| Compound | System | Theory | Remark | net Mo deposition per ALD cycle at 400 °C [atoms/nm²] |
|---|---|---|---|---|
| ABC-type thermal ALD of Mo on Mo(110) (A = MoO$_2$F$_2$, B = NH$_3$, C = H$_2$) | doses: 10 Pa for 2 s then 100 Pa for 10 s then 100 Pa for 10 s, with 5 s purges | a mean-field microkinetic model on optB88-vdW//rev-vdW-DF2 (worse than guessing on published processes) | this model missed its lab check; saturation is unsure, as dense layers rebuild the surface; no growth of Mo, with solid MoO2 favoured; that may be false, as this functional puts deposition too far uphill | 0.00 |